Formula; Space group; System; Theory; Result
Fe-Co-Ni compound Fe5Co2Ni5; C2/m, monoclinic; +3.38% shear deformation between [010] and [001]; hybrid DFT (HSE06); "DOS within ~0.4 eV of EF 0.302 states/eV per atom; spin polarization P close to the Fermi level -32.89 %; largest atomic spin magnetic moment 3.323 Bohr magnetons"
Cu-In-Bi compound Cu4In3Bi; Cm, monoclinic; -; r2SCAN+SOC; DOS within ~0.4 eV of EF 0.338 states/eV per atom